Calculated properties

| compound | case | theory | remark | result |
|---|---|---|---|---|
| Si (Fd-3m) doped with 1.85 at.% substitutional Sn (9.2×10²⁰ cm⁻³) | periodic array of neutral dopants, at the undoped r2SCAN lattice, site symmetry -43m | r2SCAN | not checked against measurements | mean bond distance between the tin atom and its first neighbours 2.513 Å; magnitude of the Sn off-centring from the lattice site 0.00 Å; mean nearest-neighbour distance at the substitution site in the pristine host 2.357 Å |
| amorphous In-Ga-Zn oxide (In:Ga:Zn = 2:2:1) | Ga atom (bonded to 5 O; 3.17 Å from the defect) at interstitial H (charge -1; as H on metal; nearest metals Ga at 1.6 Å, In at 1.9 Å, Ga at 2.7 Å, Zn at 3.1 Å and Ga at 3.2 Å) | r2SCAN | not checked against measurements; a learned potential made the glass; usually not the lowest form at this charge; without the cell's charged background, about 0.2 eV higher per unit of positive charge; with the core hole its sign may differ | ΔEB(Ga 1s, initial state) with respect to the pristine-film Ga average -0.26 eV; change in the atom's initial-state Ga 1s binding energy on introducing the defect -0.23 eV |
| a single Ir adatom on Ru(0001) | - | r²SCAN+rVV10 | - | shortest distance to an Ru atom at the transition state of the lowest-barrier hop 2.37 Å; perpendicular height at the transition state for the most favourable hop, referenced to the clean surface's highest atom 1.88 Å; Bader charge in the transition state (TS) of the easiest hop -0.33 e; magnitude of the adatom's Hirshfeld magnetic moment (spin only) at the easiest hop's transition state 0.96 μB |
| α-cristobalite SiO₂(101) with a single-silanol density of 4.9 nm⁻² | band of the O-H stretch of hydrogen-bonded OH bonded to Si (one mode per cell) at the reacting site after the step O-H* + Hf(NEtMe)4 → O-Hf(NEtMe)3* + HNEtMe, 1.6 nm² cell | rev-vdW-DF2 | the product may have lower forms | average length of the stretching bonds 1.049 Å |
| AlN(0001) with 3/4 ML NH₂ and 1/4 ML NH₃ on the top-layer Al atoms | methoxo(methyl)bis(methylcyclopentadienyl)hafnium adsorbed, 1.00 nm² cell | HSE06-D3(BJ)//r²SCAN+rVV10 | not checked against measurements; the polar slab has an unscreened field | molecular adsorption energy (negative if bound) -0.91 eV |
| clean Mo(110) | W atom (in C4O4W; bonded to 4 C and O, and to 2 Mo of the surface) of the adsorbed product of the step W(CO)5* → W(CO)4* + CO* (earlier: W(CO)6 dissociates at its bond to CO), coverage 0.89 per nm² | r²SCAN on r²SCAN+rVV10 geometries | the product may have lower forms | ground-state Bader charge of W 1.40 e; final-state partial charge on W from Bader analysis, including the charge of the core hole 0.98 e; extra electrons in the adsorbate's Bader volumes with the core hole relative to the ground state (overestimate of charge transfer) 1.07 |
| monoclinic (P21/c) ZrO2 with Gd on 6.25% of the cation sites, Ge on 3.12% of the cation sites and compensating vacancies on 1.56% of the O sites | stress-free, one quasi-random Zr29Gd2GeO63 cell | r²SCAN+rVV10 | - | effective coordination number (ECN) of Gd 6.6; average bond length of Gd 2.289 Å; effective coordination number (ECN) of Zr 6.6; average bond length of Zr 2.139 Å; effective coordination number (ECN) of Ge 4.6; average bond length of Ge 1.855 Å |
| adsorbed WHCl₄ on W(110) | - | rev-vdW-DF2 | this method missed its lab check; some starts fell apart, so it may be short-lived | formation energy referenced to solid W and gas-phase HCl and H₂ -5.69 eV |